Calculated properties

* Ga2SbOCl7 (space group P2_1/m): r2SCAN+rVV10 mean Ga Bader volume 10.3 Å³, mean Sb Bader volume 21.7 Å³, mean O Bader volume 15.0 Å³, mean Cl Bader volume 32.3 Å³
* barium strontium indium oxide (Ba2SrInO) (space group P4/mmm): r2SCAN+rVV10 O 2p orbital occupancy per atom 5.4, occupied O 2p band centre relative to E_F -3.77 eV
* intermetallic Ca2Au6Zn9 (space group P6/mmm): r2SCAN meta-GGA R(450 nm) 66 %, R(550 nm) 70 %, R(633 nm) 77 %, R(650 nm) 77 %
* intermetallic Au2GaBi (space group R-3m): r2SCAN meta-GGA Au 5d orbital occupancy per atom 9.6, occupied Au 5d band centre relative to E_F -4.88 eV, Ga 4s orbital occupancy per atom 1.5, occupied Ga 4s band centre relative to E_F -6.32 eV, Ga 4p orbital occupancy per atom 2.2, occupied Ga 4p band centre relative to E_F -4.01 eV
* AuGaS2 (space group Cc): r2SCAN meta-GGA conduction-band density-of-states effective mass 0.67 m_e, N_c at 300 K 1.4e+19 cm⁻³, energy of the next conduction band above the lowest one 0.00 eV, m_h* 0.47 m_e, valence band DOS mass 0.61 m_e, hole effective density of states (Nv) at 300 K 1.2e+19 cm⁻³
* barium copper fluoride (Ba3Cu2F12) (space group Pnnm): HSE06 hybrid DFT calculated E_g (direct) 3.16 eV
* AsCl11 (space group P-1): r2SCAN+rVV10 E_above_hull 71 meV atom⁻¹, cohesive energy per atom 1.83 eV atom⁻¹, mass density 2.51 g/cm3
* intermetallic MnRh4In3 (space group P4/mmm): r2SCAN meta-GGA ΔE_f -0.5 eV atom⁻¹
* ordered Rb0.5K0.5MnBr3 (space group C2/c): r2SCAN+U+rVV10 shifted to the HSE06 gap refractive index extrapolated to infinite wavelength 1.71, ion-clamped dielectric constant 2.91, n(589 nm) 1.74, birefringence Δn at long wavelengths 0.020, birefringence Δn at 589 nm 0.021, Abbe's number 31
* copper plutonium fluoride (CuPuF6) (space group P-1): r2SCAN+U shortest Cu–F bond length 1.91 Å, shortest Pu–F bond length 2.12 Å
* barium titanium niobium oxide (Ba3TiNb2O9) (space group P-3m1): r2SCAN+U Ba 5p orbital occupancy per atom 5.9, occupied Ba 5p band centre relative to E_F -13.59 eV, Ti 3d orbital occupancy per atom 2.1, occupied Ti 3d band centre relative to E_F -4.39 eV, Nb 4d orbital occupancy per atom 2.8, occupied Nb 4d band centre relative to E_F -5.57 eV
* copper aluminum hafnium sulfide (CuAlHfS4) (space group Imma): r2SCAN meta-GGA unsigned quadrupole coupling constant (QCC) of Al 4.69 MHz, highest zero-field quadrupole resonance frequency of the Al nuclei 1.38 MHz, principal component of the electric field gradient at the hafnium site 5.02 ×10²¹ V/m², electric field gradient asymmetry η at the hafnium nucleus 0.14, unsigned quadrupole coupling constant (QCC) of Hf 409 MHz, highest zero-field quadrupole resonance frequency of the Hf nuclei 87.5 MHz
* TaCoRuGa (space group F-43m): r2SCAN meta-GGA mean atomic volume 14 Å³/atom
* K2IrCl6 (space group Fm-3m): r2SCAN+rVV10 magnetic moment 0.1 Bohr magnetons per atom
* lithium dysprosium scandium selenide (Li4DySc3Se8) (space group R-3m): r2SCAN meta-GGA conduction-band density-of-states effective mass 1.2 m_e, N_c at 300 K 3.5e+19 cm⁻³, energy of the next conduction band above the lowest one 0.00 eV, m_h* 0.68 m_e, valence band DOS mass 1.8 m_e, hole effective density of states (Nv) at 300 K 6e+19 cm⁻³
* C18H12AuS12 (space group P-1): r2SCAN+rVV10 density of states at the Fermi level with spin-orbit coupling 0.15 per eV per atom
* FeSeO4·H2O (space group C2/c): r2SCAN+U shifted to the HSE06 gap direct absorption onset at α = 1 μm⁻¹ 3.82 eV, calculated E_onset − E_g 0.81 eV, direct absorption onset at α = 10 μm⁻¹ 5.48 eV, direct optical absorption coefficient α at λ = 589 nm 0.00 per μm, ideal solar cell efficiency η (thickness L = 0.5 μm, direct absorption) 0.8 %
* titanium aluminum oxide (Ti6Al2O) (space group P-3m1): r2SCAN meta-GGA rigidity modulus 42.7 GPa, Young's modulus E 116 GPa, Poisson ratio (ν) 0.36, mass density 4.39 g/cm3, bulk modulus 140 GPa, universal anisotropy index A^U 8.9
* tantalum antimonide (Ta4Sb) (space group I4/m): r2SCAN meta-GGA interband ε_2 at 0.5 eV 88, interband ε_2 at 0.75 eV 50, interband ε_2 at 1 eV 39, interband ε_2 at 1.25 eV 33, interband ε_2 at 1.5 eV 29, interband ε_2 at 2 eV 22
* AgCuS (space group Fddd): r2SCAN+SOC spin splitting ΔE_VB 0.00 meV, coefficient α of the SOC-induced valence-band spin splitting 0.00 eV Å, conduction band spin-splitting energy 0.00 meV, coefficient α of the linear-in-k spin splitting in the conduction band 0.00 eV Å
* intermetallic HfTiMn (space group Imma): r2SCAN meta-GGA interband ε_2 at 3 eV 13, interband ε_2 at 5 eV 8.6
* LiVCl2F4 (space group I4/mmm): r2SCAN+SOC spin splitting ΔE_VB 0.00 meV, coefficient α of the SOC-induced valence-band spin splitting 0.00 eV Å, conduction band spin-splitting energy 0.00 meV, coefficient α of the linear-in-k spin splitting in the conduction band 0.00 eV Å
* CuZnPdO4 (space group Imma): r2SCAN+U unsigned quadrupole coupling constant (QCC) of Zn 3.42 MHz, highest zero-field quadrupole resonance frequency of the Zn nuclei 1.03 MHz
* intermetallic CuAg2In2 (space group C2/c): r2SCAN meta-GGA bandwidth of hyperbolic dispersion 0.00 eV, mean imaginary part of the interband dielectric function from 800 to 2500 nm 65